Computed values

Within r2SCAN, Ca2NCl (R-3m, no. 166) is found to have an isochoric specific heat at 298 K of 0.680 J/(g K).
Within r2SCAN, Li2CuP2O7 (C2/c) is found to have an isochoric specific heat at 298 K of 0.766 J/(g K).
Within r2SCAN, VIrGe (F-43m, no. 216) is found to have an isochoric specific heat at 298 K of 0.217 J/(g K).
Within r2SCAN, SrHfO3 (R-3, no. 148) is found to have an isochoric specific heat at 298 K of 0.319 J/(g K).
Within r2SCAN, Ruddlesden-Popper Ba2SnO4 (I4/mmm) is found to have an isochoric specific heat at 298 K of 0.324 J/(g K).
Within r2SCAN+rVV10, YInSeS (P-6m2, no. 187) is found to have an isochoric specific heat at 298 K of 0.304 J/(g K).
BiGeF7 (P2_1, no. 4) was studied in r2SCAN, where its isochoric specific heat at 298 K equals 0.450 J/(g K).
Within r2SCAN, CdGeN2 (I-42d, no. 122) is found to have an isochoric specific heat at 298 K of 0.344 J/(g K).